Simulation summary

Cd1 Ga7 Mg1 (space group Imm2) by GGA-PBEsol → ΔE$_{f}$ -0.02 eV per atom
Mg1 Rh2 Si1 (space group Fm$\bar{3}$m) by r2SCAN-L (remark: doubtful: it includes the strain energy of another functional's geometry) → ΔE$_{f}$ -0.69 eV per atom
Ag3 Au3 Hg1 Mg2 (space group Cm) by MACE-MPA-0 (machine-learned potential) → ΔE$_{f}$ -0.25 eV per atom
Zn6Se4TeS (space group C222) by LDA (remark: doubtful: it includes the strain energy of another functional's geometry) → ΔE$_{f}$ -0.64 eV per atom
ordered Hf$_{0.75}$Ti$_{0.25}$Se$_{2}$ (space group P$\bar{3}$m1) by LAK (remark: doubtful: it includes the strain energy of another functional's geometry) → ΔE$_{f}$ -1.39 eV per atom
Al2S2Se (space group C2/m), sheet, 1 layer by rVV10 → ΔE$_{f}$ -0.95 eV per atom
Sr2HfSe4 (space group P21/m) by GGA-PBEsol → ΔE$_{f}$ -1.63 eV per atom
Al2 C1 Ti6 (space group Fm$\bar{3}$m) by GGA-PBEsol → ΔE$_{f}$ -0.43 eV per atom
Ni2 Sn1 Te2 (space group P6$_{3}$/mmc), sheet, 1 layer by MACE-MPA-0 (machine-learned potential) (remark: doubtful: it includes the strain energy of another functional's geometry) → ΔE$_{f}$ -0.22 eV per atom
Al1 Ge1 Ni1 (space group F$\bar{4}$3m) by LDA (remark: doubtful: it includes the strain energy of another functional's geometry) → ΔE$_{f}$ -0.48 eV per atom
Ag1 Au3 Ti4 Zn8 (space group I4/mmm) by MACE-MPA-0 (machine-learned potential) → ΔE$_{f}$ -0.18 eV per atom
TiAgIn (space group P63/mmc) by r²SCAN → ΔE$_{f}$ -0.06 eV per atom
Cr3 Hf2 Ir1 (space group P6$_{3}$/mmc) by GGA-PBEsol → ΔE$_{f}$ -0.37 eV per atom
N5 O1 Zr6 (space group C2/m) by r²SCAN → ΔE$_{f}$ -2.11 eV per atom
CdGeO3 (space group R-3c) by LDA (remark: doubtful: it includes the strain energy of another functional's geometry) → ΔE$_{f}$ -1.78 eV per atom
Fe5 Ge1 (space group P$\bar{3}$m1) by GGA-PBEsol → ΔE$_{f}$ -0.11 eV per atom